- intermediate of the gas-phase reaction HN(CH3)2 + Si(OH)3(Si(OH)3) → SiH(OH)3 + Si(OH)3(N(CH3)2), singlet, whose only reacting bonds are the old H-N and the new Si-N; second reactant: a molecular model of an oxygen vacancy, which is an Si-Si bond; surface modeled: silica: PW6B95-D3(BJ)//ωB97X-D3(BJ) (remark: not checked against measurements) enthalpy relative to the separated reactants at 298 K 32.1 kJ/mol
- amorphous Ta<sub>2</sub>O<sub>5</sub> with 4.7×10¹⁴ OH/cm², reaction O-H* + Hf(NMe2)4 → O-Hf(NMe2)3* + HNMe2 (Hf(NMe2)4 = tetrakis(dimethylamido)hafnium) at a full inhibitor layer of aniline (bound by aniline + OH* → C6H6N* + H2O; 3.9 per nm²), less one molecule per cell,, 1.27 nm² cell: optB88-vdW//r2SCAN+rVV10 (remark: not checked against measurements; one patch of a glass that a learned potential made; the slab has a lower form) ΔE, separated reactants → adsorbed products -2.01 eV, net reaction energy with reactants and products at infinite separation -1.54 eV
- RuCl on Al-terminated RuAl(100) with 5.6 I atoms per nm² preadsorbed, 1.07 nm² cell: rev-vdW-DF2 (remark: this method missed its lab check on clean surfaces) formation energy relative to Ru(s), HCl(g) and H<sub>2</sub>(g) 0.28 eV, change in adsorption energy relative to the clean surface (positive = weaker binding) 0.74 eV
- non-crystalline In–Ga–Zn oxide with [In]:[Ga]:[Zn] = 4:1:1, H atom (neighbours In at 1.89 Å (which has 5 O), Zn at 2.01 Å (4 O), In at 2.04 Å (5 O); nearest O at 2.52 and 2.55 Å) at interstitial H (charge -1; as H on metal; nearest metals In at 1.9 Å, Zn at 2.0 Å, In at 2.0 Å, Ga at 3.2 Å and In at 3.5 Å): LAK on r2SCAN geometries (remark: such values missed their lab check, which had only other elements; a learned potential made the glass; usually not the lowest form at this charge) ²H QCC (C_Q) 0.029 MHz, quadrupolar asymmetry 0.82
- a-InGaO (In:Ga = 3:1), In atom (bonded to 6 O; 3.47 Å from the defect) at interstitial H (charge +1; as a hydroxyl; nearest metals Ga at 2.4 Å, In at 2.5 Å, Ga at 2.5 Å, In at 2.5 Å and In at 2.6 Å): r2SCAN meta-GGA (remark: not checked against measurements; a learned potential made the glass; the structure isn't a minimum in HSE06; without the cell's charged background, about 0.2 eV higher per unit of positive charge; with the core hole its sign may differ) initial-state In 1s core-level binding energy shift relative to the In average in the defect-free film 0.37 eV, ΔE<sub>B</sub>(In 1s, initial state) with respect to the same site in the defect-free cell 0.14 eV
- CrB-type AlZr in Cmcm, No. 63, (011) top surface, current along [100], single crystal with fully diffuse surfaces: r2SCAN + a Boltzmann size-effect model (remark: not checked against measurements; its bulk resistivity comes from a calculation that missed its lab check) electrical resistivity as a 5 nm thin film at 295 K 21.4 μΩ-cm, electrical resistivity as a 10 nm thin film at 295 K 19.2 μΩ-cm, electrical resistivity as a 20 nm thin film at 295 K 18.1 μΩ-cm
- clean W(110), tetrakis(ethylmethylamido)hafnium adsorbed on a full inhibitor layer of 3-hexyne (bound by hexyne → C6H9* + ½ H2; 3.4 per nm²), 1.48 nm² cell: optB88-vdW//r2SCAN+rVV10 (remark: not checked against measurements) E<sub>ads</sub> of the molecule (negative = bound) -1.06 eV
- Si<sub>2</sub>N<sub>2</sub>O in Cmc2<sub>1</sub>, No. 36, C<sub>N</sub>-C<sub>N</sub>, charge +1, spin 1/2, about C1 symmetry, nucleus: Si with 1 O at 1.59 Å, 1 N at 1.70 Å and 2 C at 1.82 to 1.84 Å, 1.82 Å from the atom with the most spin: r2SCAN on HSE06 geometries (remark: this charge is never the stable one; the isotropic part lacks core polarization) ²⁹Si a<sub>iso</sub> 16.1 MHz, anisotropic ²⁹Si hyperfine constant b (A∥ = a + 2b) -1.57 MHz
- bare α-Al<sub>2</sub>O<sub>3</sub>(0001) slab, ordered monolayer of the amine C6H7N (R-NH2 → RNH2*, R = phenyl): rev-vdW-DF2 (remark: this kind of calculation missed its lab check) surface coverage that minimizes the energy per molecule (out of 2.56, 3.41 and 5.11) 2.56 molecules/nm²
- a-Si<sub>3</sub>N<sub>4</sub> surface bearing 4.3 NH<sub>2</sub> groups and 4.3 NH groups per nm², MoO2Cl2 adsorbed on a full inhibitor layer of dichlorodimethylsilane (bound by SiMe2Cl2 + H* → SiC2H6Cl* + HCl; 2.6 per nm²), 1.16 nm² cell, gas at 10 Pa: transition-state theory on HSE06-D3(BJ)//r2SCAN+rVV10 (remark: not checked against measurements; one patch of a glass that a learned potential made; the slab has a lower form; with estimated vibrations) log10 of the equilibrium fractional coverage by the intact molecule at 400 °C, ignoring reactions -7.4
- reaction TiClBr(g) + e⁻ → TiBr(g) + Cl⁻(g): CCSD(T)//ωB97X-D3(BJ) (remark: not checked against measurements) thermochemical onset at 0 K 1.63 eV
- polar orthorhombic (Pca21) ZrO<sub>2</sub>, (111) film at -2% biaxial strain, uniform polarization reversal through the tetragonal structure: r2SCAN meta-GGA (remark: the same calculation in r2SCAN+rVV10 missed its lab check; real films switch at far lower fields) intrinsic coercive field from the maximum slope of the switching path, forward 8.2 MV/cm, intrinsic switching field from the maximum slope of the energy path, backward 8.2 MV/cm
- diamond cubic Si in Fd-3m, Sc on Si's site, net spin 0 μB at charge +1 and 1 μB at charge 0, in a metastable form at charge 0: HSE06 hybrid DFT (remark: it has rearranged away from the named sites; such values missed their lab check) PL band width W(0 K) for electron capture by the +1 state 0.10 eV, luminescence band width at 0 K for capture of a hole by the defect with charge 0 0.11 eV
- a-HfO<sub>2</sub>/a-In<sub>3</sub>GaZn<sub>2</sub>O<sub>8</sub> interface with a nearby oxygen vacancy, 0.0 Å into the amorphous HfO2 from interface 2, total charge +2, reaction: H in the O vacancy + H on a nearby anion → the vacancy + H2: r2SCAN meta-GGA (remark: one path at one site in one model; not checked against measurements) energy of the transition state relative to the final state 0.16 eV
- O vacancy with 2 added F atoms near the amorphous HfO<sub>2</sub>/amorphous In<sub>2</sub>O<sub>3</sub> interface, 1.3 Å into the amorphous In2O3 from interface 1: HSE06 hybrid DFT (remark: one site in one model; shallow levels aren't counted) lowest-formation-energy charge state across the whole amorphous In<sub>2</sub>O<sub>3</sub> band gap 0.00 e
- amorphous SiO2 with 4.1 OH per nm², triisobutylaluminium adsorbed, 1.45 nm² cell: transition-state theory on r2SCAN+rVV10 (remark: not checked against measurements; one patch of a glass that a learned potential made; the slab has a lower form) Arrhenius activation energy for molecular desorption (250 °C) 1.41 eV, log10 of the pre-exponential factor for molecular desorption in s⁻¹ at 250 °C 19.5, decadic logarithm of the molecular desorption rate constant in s⁻¹ at 150 °C 2.7, decadic logarithm of the molecular desorption rate constant in s⁻¹ at 250 °C 5.9, decadic logarithm of the molecular desorption rate constant in s⁻¹ at 350 °C 8.1, decadic logarithm of the molecular desorption rate constant in s⁻¹ at 450 °C 9.6
- substitutional point defect Co_N in an unsupported h-BN monolayer: r2SCAN+rVV10 + spin-orbit coupling (remark: the conduction band edge is a weakly bound state; such values missed their lab check) donor ionization energy (0/+1) 4.71 eV, (−1/0) charge transition level below the CBM 0.95 eV
- anatase polymorph of TiO<sub>2</sub> with 2 Sc and 2 Ta incorporated substitutionally at Ti sites for every 8 formula units, lowest arrangement found, stress-free, space group P-1, the ideal anatase cell's axes a ≤ b: r2SCAN+rVV10 (remark: this method missed its lab check) soft-mode wavenumber along a 55 1/cm, soft-mode wavenumber along b 119 1/cm, soft-mode frequency along the c axis 368 1/cm, soft-mode share of the a-axis lattice permittivity 0.22, relative contribution of the soft mode to the lattice dielectric constant along b 0.50, fraction of the c-axis ionic permittivity due to the soft mode 0.43
- beta-SiC, P<sub>Si</sub> defect, charge +1, no free-carrier scattering: r2SCAN + T-matrix and Boltzmann transport (remark: this method missed its lab check on dopants that give free carriers; the defect's scattering is probably a little low) κ<sub>ph</sub> (T = 300 K, n<sub>def</sub> = 1 × 10¹⁷ cm⁻³) 505 W/m·K, lattice thermal conductivity (LTC) with 1 × 10^18 defects/cm^3 at T = 300 K 505 W/m·K, lattice thermal conductivity κ<sub>l</sub> (300 K, 1e19 defects/cm³) 503 W/m·K, lattice thermal conductivity κ<sub>L</sub> (300 K, 1e20 defects/cm³) 483 W/m·K, 300 K lattice thermal conductivity at a defect density of 1E21 cm-3 380 W/m·K
- amorphous-phase In<sub>2</sub>O<sub>3</sub>, O atom (bonded to 3 In; to 4 In without the defect; 2.04 Å from the defect) at interstitial H (charge -1; as a hydroxyl; nearest metals In at 2.6 Å, In at 2.7 Å, In at 3.0 Å, In at 3.1 Å and In at 3.2 Å): r2SCAN meta-GGA (remark: such values missed their lab check; a learned potential made the glass; it may ionize in a larger cell; metals trap two of the electrons, and in HSE06 such forms are almost never as stable as charge +1; includes a lasting rearrangement of the glass) ¹⁷O NMR quadrupolar coupling parameter C_Q 3.18 MHz, quadrupolar asymmetry 0.31
- monoclinic Ga<sub>2</sub>O<sub>3</sub>, Al<sub>Ga</sub>-O<sub>i</sub>, charge +1, spin 1/2, on the Ga site with 6 O at a mean 2.00 Å, about C1 symmetry, nucleus: Ga with 4 O at 1.79 to 2.06 Å, 2.41 Å from the atom with the most spin: r2SCAN on HSE06 geometries ⁶⁹Ga quadrupole coupling constant 74.8 MHz, N↑ − N↓ in the atom's Voronoi cell -0.002 electrons
- gas-phase reaction W(CO)5(OH2) → W(CO)5 + H2O: ωB97M(2)//PBE0-D3(BJ) (remark: this method missed its lab check) enthalpy of bond dissociation at 298 K 90.9 kJ/mol
- the gas-phase ion-pair formation e⁻ + SiPh(OMe)3 → Si(OMe)3⁺ + Ph⁻ + e⁻: ωB97M-V//ωB97X-D3(BJ) (remark: not checked against measurements) thermochemical onset at 0 K 9.51 eV
- amorphous-phase InGaZnO<sub>4</sub>, Zn atom (neighbours O at 1.93, 1.97, 1.99 and 2.07 Å; H at 1.81 Å; nearest metal Zn at 2.80 Å; 1.81 Å from the defect) at an O vacancy holding two H (charge +1; as two H on metals; the missing O was bonded to 1 Ga and 3 Zn; nearest metals Zn at 1.8 Å, Zn at 1.9 Å, Zn at 2.6 Å, Ga at 3.1 Å and In at 3.4 Å): r2SCAN meta-GGA (remark: a learned potential made the glass; the structure isn't a minimum in HSE06; the isotropic part lacks core polarization; this form is never the stable one in HSE06) Fermi contact term a<sub>iso</sub> for ⁶⁷Zn -40.1 MHz, ⁶⁷Zn hyperfine coupling A<sub>xx</sub> (smallest-magnitude principal value) -28.1 MHz, ⁶⁷Zn hyperfine principal value (intermediate in magnitude) -37.9 MHz, largest-magnitude principal value of the ⁶⁷Zn hyperfine tensor -54.2 MHz
- CH<sub>2</sub>CH<sub>2</sub>CH<sub>2</sub>CHCH ring adsorbed on Si/Ti-terminated Ti<sub>5</sub>Si<sub>3</sub>(0001): rev-vdW-DF2 (remark: the program warned about an electronic state) ΔE<sub>ZPE</sub>,ads -0.04 eV, net charge of the adsorbed species by Bader analysis -0.88 e, ΔWF on adsorption, 1.44 nm² per adsorbate -0.36 eV, highest unscaled harmonic adsorbate frequency ω<sub>max</sub> 2997 1/cm
- ferroelectric Pca2_1 Hf<sub>0.5</sub>Zr<sub>0.5</sub>O<sub>2</sub>(001) film sandwiched between W(110) electrodes under short-circuit conditions, 8 cation planes thick, ordered alloy, bcc W strained to fit the film, abrupt single-domain model, polarization counted from cubic fluorite, with 1/2 H added for each outermost cation at its top interface, polarized toward the top interface, at the interface that the polarization points away from: r2SCAN+rVV10 (remark: not checked against measurements) N<sub>contacts</sub>/A for Hf(film)–W(electrode) 15.1 per nm², min. contact length (film Hf to electrode W) 2.95 Å, average Hf(film)–W(electrode) contact distance 3.52 Å
- hafnon (HfSiO<sub>4</sub>), H<sub>i</sub> defect, charge 0, spin 1/2, about C2 symmetry, nucleus: Hf with 8 O at 2.11 to 2.29 Å, 2.87 Å from the atom with the most spin, mean of 2 alike: PBEsol on HSE06 geometries (remark: this charge is never the stable one) N↑ − N↓ in the atom's Voronoi cell -0.001 electrons
- Cu in place of one Pt atom in the top plane of the Pt(111) surface: rev-vdW-DF2 vertical position of Cu above the clean surface's outermost atoms -0.03 Å, deviation of the copper atom from the regular lattice position 0.03 Å, shortest Cu–Pt distance 2.75 Å, Cu Bader charge 0.38 e, Δr<sub>max</sub> (host atoms) 0.04 Å
- Ta<sub>2</sub>N in P-3m1, No. 164, H randomly substituted for N, 12.1 per 100 lattice sites, or 36% of the N sites: r2SCAN on PBEsol geometries (remark: a cell changed shape, which a film might not allow) rough proportion of the projected density of states (PDOS) at the Fermi energy due to tantalum 96 %, rough proportion of the projected density of states (PDOS) at the Fermi energy due to nitrogen 4 %, rough proportion of the projected density of states (PDOS) at the Fermi energy due to hydrogen 0.0 %
- gaseous HfCp2H⁻, triplet, anion of: bis(cyclopentadienyl)hydridohafnium: PBE0-D3(BJ)//ωB97X-D3(BJ) (remark: a ground state's spin is unsure; more diffuse functions might bind the anion more) E(singlet) − E(triplet) 0.13 eV
- SiClF2 adsorbed on Si-terminated C49-TiSi2(021) (axes a < c < b): optB88-vdW//rev-vdW-DF2 (remark: the same calculation in rev-vdW-DF2 missed its lab check) formation energy w.r.t. HF(g) + SiH<sub>4</sub>(g) + HCl(g) + H<sub>2</sub>(g) -4.20 eV
- gas-phase dissociative ionization e⁻ + GaH(OMe) → Ga(OMe)⁺ + H + 2 e⁻: PBE0-D3(BJ)//ωB97X-D3(BJ) (remark: not checked against measurements) thermochemical onset at 0 K 9.89 eV